Calculated properties

formula & space group & system & functional & remark & result & measured \\
\hline
TaIr2 intermetallic & I4_1/amd, no. 141 & (001) surface, slab thickness = 12.0 Å & GGA-PBEsol & - & work function 5.08 eV & - \\
ruthenium rhodium aluminum silicide RuRhAlSi & F-43m, no. 216 & neutral vacant aluminum site (Va_Al), 32 atoms per supercell & mBEEF & - & density of states within about 0.4 eV of the Fermi level 0.144 states/eV per atom & - \\
Pb7S2Se5 & C2/m, no. 12 & bismuth substituting for sulfur (Bi_S), 1 out of 6 & HSE & - & calculated widest gap near the Fermi level 0.549 eV; calculated gap between filled and empty levels 0.000 eV & - \\
ordered Zn0.25Hg0.75Te & Pmn2_1, no. 31 & - & r²SCAN & doubtful: the gap is so narrow that the bands may be crossed or inverted & calculated band gap 0.03 eV & - \\
ThCuAsO & P4/nmm, no. 129 & - & HSE & - & density of states within about 0.4 eV of the Fermi level 0.025 states/eV per atom & - \\
francium tin iodide Fr2SnI4 & I4/mmm, no. 139 & (100) surface, slab thickness = 9.2 Å & r²SCAN & - & calculated smallest direct gap 1.446 eV & - \\
tin bismuth telluride Sn4BiTe5 & I4/m, no. 87 & (110) surface, slab thickness = 21.1 Å & r2SCAN+SOC & doubtful: it includes the strain energy of another functional's geometry & surface energy 0.24 J/m² & - \\
niobium nickel silicide NbNiSi & Imma, no. 74 & - & HISS & - & density of states within about 0.4 eV of the Fermi level 0.430 states/eV per atom & - \\
sodium nickel hydride Na2NiH4 & I4/mmm, no. 139 & neutral vacant sodium site (Va_Na), 35-atom supercell, referenced to the pure elements & GGA-PBEsol & - & formation energy 0.97 eV & - \\
thortveitite-type In2Ge2O7 & - & - & HSE & - & calculated widest gap near the Fermi level 3.870 eV; calculated gap between filled and empty levels 3.870 eV & band gap 4.43 eV \\
Cu2GeS3 & Imm2, no. 44 & arsenic substituting for germanium (As_Ge), 1 out of 5 & r²SCAN & - & density of states within about 0.4 eV of the Fermi level 0.297 states/eV per atom & - \\
molybdenum nickel silicide MoNi2Si3 & R3m, no. 160 & (11-20) surface, slab thickness = 5.6 Å & r²SCAN & - & work function 4.54 eV & - \\
SnGe4Si & I-4m2, no. 119 & (100) surface, H-terminated 4.1 Å slab & WC & - & electron affinity 3.09 eV & - \\
Mg2SeTe & I-42d & - & r²SCAN & - & formation energy -1.25 eV per atom & - \\
indium chromium cobalt selenide InCr4CoSe8 & I-4m2, no. 119 & arsenic substituting for selenium (As_Se) (next to 3 Cr and 1 In), 1 out of 16 & PBEsol+DMFT & - & largest lasting moment of a d shell in the paramagnet 3.192 μB; largest instantaneous moment of a d shell 3.416 μB & - \\
barium gold silicide Ba2Au3Si & Pmm2, no. 25 & silver substituting for gold (Ag_Au) (next to 2 Si), 1 out of 12 & r²SCAN & - & lattice constant a 4.552 Å; lattice constant b 4.612 Å; lattice constant c 7.992 Å; mean distance from the doped site to its 2 nearest neighbours 2.532 Å; change in volume per atom 0.254 % & - \\